Simulation summary

Compound & Space group & System & Method & Result \\
\hline
InSn3 & Fm-3m & +0.8% uniaxial strain along [111] & MACE-MPA-0 (machine-learned potential) & total energy per atom referenced to zero strain 0.185 meV atom⁻¹; applied uniaxial stress (σ > 0 for tension) 0.265 GPa \\
bismuth sulfide (Bi2S3) & - & ultrathin sheet, uniaxial ε = +1.5% along the shortest lattice translation & DFT-LDA & total energy per atom referenced to zero strain 1.400 meV atom⁻¹; σ_2D (uniaxial, tensile positive) 1.084 N/m \\
rhombohedral RhPd & R-3m, #166 & +2.25% (0001) biaxial strain, out-of-plane dimension fixed & PET-MAD-S 1.6 (machine-learned potential) & total energy per atom referenced to zero strain 21.35 meV atom⁻¹; average in-plane stress (tensile positive) 10.10 GPa \\
wurtzite indium arsenide & - & -1% strain applied along the [1-100] axis & PET-OMAD-S (machine-learned potential) & total energy per atom referenced to zero strain 0.590 meV atom⁻¹; applied uniaxial stress (σ > 0 for tension) -0.656 GPa \\
YSc2N3 & I4/mmm & +0.8% biaxial strain in the (001) plane & r2SCAN meta-GGA & total energy per atom referenced to zero strain 1.765 meV atom⁻¹; average in-plane stress (tensile positive) 3.110 GPa \\
PtSSe & - & ultrathin sheet, biaxial strain ε_∥ = -3% & GFN1-xTB (tight binding) & total energy per atom referenced to zero strain 15.23 meV atom⁻¹; mean in-plane stress (σ_xx + σ_yy)/2 (negative in compression) -2.194 N/m \\
orthorhombic InGa2PSb2 & Imm2, #44 & +0.8% strain applied along the [100] axis & SevenNet-0 (machine-learned potential) & total energy per atom referenced to zero strain 0.274 meV atom⁻¹; applied uniaxial stress (σ > 0 for tension) 0.376 GPa \\
orthorhombic FePt2Ni & Pmmm, #47 & +2.4% strain applied along the [001] axis & MACE-MPA-0 (machine-learned potential) & total energy per atom referenced to zero strain 5.337 meV atom⁻¹; applied uniaxial stress (σ > 0 for tension) 4.895 GPa \\
tetragonal Zr2GeSiO8 & I-4, #82 & -3.6% [001] uniaxial strain, lateral dimensions fixed & DFT (PBEsol) & total energy per atom referenced to zero strain 15.82 meV atom⁻¹; applied uniaxial stress (σ > 0 for tension) -14.05 GPa \\
tetragonal Fe5Co4Ni & P4/mmm, #123 & +1% (001) biaxial strain, out-of-plane dimension fixed & EAM (force field) & total energy per atom referenced to zero strain 2.534 meV atom⁻¹; average in-plane stress (tensile positive) 3.495 GPa \\
trigonal Ti3GeO8 & P3m1, #156 & +1% equibiaxial strain in (11-20) & rigid-ion Morse (force field) & total energy per atom referenced to zero strain 1.799 meV atom⁻¹; average in-plane stress (tensile positive) 1.287 GPa \\
Ga4N2PAs & I-42m & +3% biaxial strain in the (110) plane, other dimensions held & r2SCAN meta-GGA & total energy per atom referenced to zero strain 23.79 meV atom⁻¹; average in-plane stress (tensile positive) 7.428 GPa \\